Calculated properties

With r2SCAN+rVV10, we obtain for Sr5Sb2As (Pnma) a modulus of elasticity in shear of 24 GPa and an elastic modulus of 60 GPa. With r2SCAN, we obtain for the (201) facet of MgZnAlO2(BO3) (Pbam, No. 55) a VBM depth below vacuum of 5.7 eV.